First-principles data

Formula  Case  Theory  Remark  Log10 of the equilibrium fractional coverage by the intact molecule, ignoring reactions (250 °C)
bare Cu(110)  butanethiol adsorbed, 1.08 nm² cell, gas at 10 Pa  transition-state theory on optB88-vdW//r2SCAN+rVV10  not checked against measurements  -3.1